Within DFT-r2SCAN, CoSrP (space group P6_3/mmc) (non-spin-polarized) is found to have a calculated band gap of 0.00 eV. Ti3Bi2Ca3O12 (space group Ia-3d) was studied in DFT-r2SCAN (remark: without LO-TO splitting), where its highest Γ-point phonon frequency equals 797 1/cm. When KNO3 (Pnma) is measured, the cohesive energy is 1804.1 kJ/mol (298 K). When KNO3 (orthorhombic, Pnma) is measured, the density is 2.11 g/cm³ (298 K). Within DFT-r2SCAN, gamma-potassium nitrate is found to have a ρ of 2.22 g/cm³, an energy relative to competing phases of -142 meV atom⁻¹ and a cohesive energy of the solid of 3.89 eV per atom. Ti2Mo3Si3 (space group Fmm2) was studied in r²SCAN+rVV10, from the Fermi surface, where its mean free-carrier plasma frequency ωpl equals 2.02 eV.